According to SOGGA, Al2 C2 Fe1 V3 (P3m1, trigonal) (+2% biaxial strain in the (0001) plane) has a magnetic moment of 0.23 μB per atom. According to DFT (r2SCAN), Ba3 Cd1 O4 (Amm2, orthorhombic) has an onset of strong absorption (10 per μm) of 2.682 eV, a reflectance at 589 nm of 15.60 %, a refractive index at 589 nm of 2.278, an extinction coefficient at 589 nm of 0.226, a refractive index at 193 nm of 2.144 and an extinction coefficient at 193 nm of 0.815.